[HSE06] YScTa2N4O2 in Cm (remark: doubtful: it includes the strain energy of another functional's geometry): enthalpy of mixing ΔH_mix from the Ima2 end members YTaN₂O and ScTaN₂O = 3.725 meV/atom